First-principles data

Q: What does PBEsol give for NiRuAl2 (P4/mmm)?
A: The (ρλ)_avg over directions is 11.99 10⁻¹⁶ Ω m², the ρ0λ within the basal plane is 10.39 10⁻¹⁶ Ω m², the ρ × λ parallel to the c axis is 17.34 10⁻¹⁶ Ω m², the isotropic Poisson ratio (VRH) is 0.262, the polycrystalline longitudinal elastic wave velocity vl is 6.895 km/s and the polycrystalline transverse sound velocity is 3.918 km/s.

Q: What does SevenNet-l3i5 (machine-learned potential) give for Nb4BPO2 (#164)?
A: The bulk elastic modulus is 239 GPa.

Task: estimate the PBE result for ScCu2 (#139).
Answer: electronic density of states near the Fermi level (within about 0.2 eV) 0.399 states/eV per atom and ⟨vF⟩ 4.961 10⁵ m/s

Task: estimate the r²SCAN result for HfTiW2O10 (#25) (remark: doubtful: it includes the strain energy of another functional's geometry).
Answer: heat of formation -2.8 eV/atom

Q: What does rVV10 give for alpha-BeCl2 (#72) ((100) plane strained biaxially by -2%)?
A: The softest optical mode frequency at q = 0 (negative if unstable) is 76.01 1/cm.

Q: What does LDA give for a nanosheet of SnGeS2Se2 (remark: doubtful)?
A: The ionization energy is 6.4 eV.

Q: What does PBEsol give for SrNb2C2 (#10)?
A: The electronic density of states near the Fermi level (within about 0.2 eV) is 0.577 states/eV per atom.

Task: estimate the MACE-MPA-0 (machine-learned potential) result for MgZnSi2O6 (R3).
Answer: bulk elastic modulus 179 GPa

Task: estimate the r2SCAN+rVV10 result for CdCo2O4 (Pmmn).
Answer: atomic volume 10 Å3/atom

Task: estimate the r²SCAN result for PbCdS2 (#156) (under an applied pressure of 1 GPa).
Answer: volumetric change -2.264 %

Task: estimate the LDA (VWN) result for cubic CsPbBr3 (Pm-3m) (-1.5% biaxial strain in the (111) plane).
Answer: calculated lowest direct bandgap 1.318 eV

Q: What does HSE06@PBE give for KSrI3 (#221) (under an applied pressure of 1.5 GPa)?
A: The calculated lowest direct bandgap is 4.352 eV.